Computed values

With ωB97M-V//ωB97X-D3(BJ), we obtain for the InF3-loss channel in gas-phase electron ionization of (InF3)2 yielding InF3⁺ and 2 electrons (remark: not checked against measurements) a thermochemical threshold energy at 0 K of 15.02 eV.
Calculations on an O atom (bonded to 2 In and 1 Zn at 1.99 to 2.08 Å) in amorphous In-Ga-Zn oxide (In:Ga:Zn = 2:1:2) (defect-free, quenched sample 3) with DFT (r2SCAN) (remark: such values missed their lab check; a learned potential made the glass) yield a quadrupole coupling C_Q of ¹⁷O of 4.57 MHz and a field-gradient asymmetry η of 0.37.
With DFT (r2SCAN), we obtain for a Zr_In center in cubic indium oxide (lowest formation energy configuration for each q) (remark: not checked against measurements) a lowest principal value of the elastic dipole (positive if it expands the crystal) (charge +1, Fermi level at the valence band top) of -1.0 eV, a middle principal value of the elastic dipole (positive if it expands the crystal) (charge +1, Fermi level at the valence band top) of -0.2 eV and a highest principal value of the elastic dipole (positive if it expands the crystal) (charge +1, Fermi level at the valence band top) of 0.3 eV.
Calculations on gaseous AsMe2 (name: dimethylarsenic) with binary-encounter-Bethe (BEB) theory on Hartree-Fock orbitals with an ωB97M-V threshold (remark: not checked against measurements) yield a total electron-impact ionization cross section at 8 eV of 0.0179 Å², a total electron-impact ionization cross section at 10 eV of 0.406 Å², a total electron-impact ionization cross section at 12 eV of 1.09 Å², a total electron-impact ionization cross section at 15 eV of 2.23 Å², a total electron-impact ionization cross section at 20 eV of 4.55 Å² and a total electron-impact ionization cross section at 30 eV of 7.70 Å².